Calculated properties

When Al on α-Ga2O3(0001) is calculated with r²SCAN, the interfacial energy σ is -5.50 J m-2. When a La2Ni3 contact to AlGaAs2 (001) is calculated with r²SCAN, the interfacial energy σ is -1.60 J m-2. When a HfSi contact to Si (111), with segregated Ca is calculated with r²SCAN, the interfacial energy σ is 0.73 J m-2. When PdGe on AlGaSb2(001) is calculated with r²SCAN, the interfacial energy σ is 0.42 J m-2. We ran r²SCAN on an YRh2 contact to GaAs (110) and found that its interfacial energy σ is 0.06 J m-2. We ran r²SCAN on an AuCu3 contact to c-BN (001) and found that its interfacial energy σ is 5.04 J m-2. We ran r²SCAN on a MoSi2 contact to Si (001), with segregated H and found that its interfacial energy σ is 1.71 J m-2. We ran r²SCAN on a Sc2Pt contact to β-Ga2O3 (100) and found that its interfacial energy σ is -4.59 J m-2. We ran r²SCAN on a Be5Au contact to ZnO (0001) and found that its interfacial energy σ is -3.75 J m-2. We ran r²SCAN on a Cr3Si contact to 4H-SiC (0001) and found that its interfacial energy σ is 2.72 J m-2. We ran r²SCAN on a Ta2Ni contact to AlGaAs2 (110) and found that its interfacial energy σ is 1.04 J m-2. When a HfSi2 contact to Si (111), with segregated Al is calculated with r²SCAN, the interfacial energy σ is 1.19 J m-2. We ran r²SCAN on a ZrAl3 contact to InP (001) and found that its interfacial energy σ is 0.64 J m-2. When ZrAl3 on SiGe(110) is calculated with r²SCAN, the interfacial energy σ is 0.94 J m-2. We ran r²SCAN on a TiRu contact to α-Ga2O3 (0001) and found that its interfacial energy σ is 0.01 J m-2. We ran r²SCAN on PtCoO2 on H-terminated diamond(001) and found that its interfacial energy σ is -0.26 J m-2. When a Sc5Si3 contact to AlGaN2 (000-1) is calculated with r²SCAN, the interfacial energy σ is -0.67 J m-2. When a Hf5Si3 contact to Si (001), with segregated Cl is calculated with r²SCAN, the interfacial energy σ is 0.83 J m-2. We ran r²SCAN on a TaRu contact to GaAs (001) and found that its interfacial energy σ is 0.90 J m-2. We ran r²SCAN on ZrCu5 on AlN(10-10) and found that its interfacial energy σ is 1.55 J m-2. When a TiSi contact to CdS (0001) is calculated with r²SCAN, the interfacial energy σ is -0.28 J m-2. We ran r²SCAN on a Pd contact to Si (001) and found that its interfacial energy σ is -3.88 J m-2. We ran r²SCAN on a Ru2Si contact to Si (111), with segregated F and found that its interfacial energy σ is -0.91 J m-2. We ran r²SCAN on a V3Ir contact to BeTe (001) and found that its interfacial energy σ is 1.78 J m-2. We ran r²SCAN on W2B on SiGe(110) and found that its interfacial energy σ is 1.81 J m-2. We ran r²SCAN on a V2B3 contact to InGaAs2 (001) and found that its interfacial energy σ is 1.85 J m-2. We ran r²SCAN on a NiGe contact to ZnTe (001) and found that its interfacial energy σ is 1.17 J m-2. We ran r²SCAN on a ScH2 contact to AlGaAs2 (001) and found that its interfacial energy σ is -0.01 J m-2. We ran r²SCAN on a CaSi contact to InGaP2 (110) and found that its interfacial energy σ is -0.60 J m-2. We ran r²SCAN on a WIr3 contact to β-Ga2O3 (100) and found that its interfacial energy σ is 2.74 J m-2. We ran r²SCAN on a ScAl3 contact to N-terminated diamond (110) and found that its interfacial energy σ is 4.74 J m-2. We ran r²SCAN on ScNi2 on AlGaSb2(110) and found that its interfacial energy σ is 0.30 J m-2.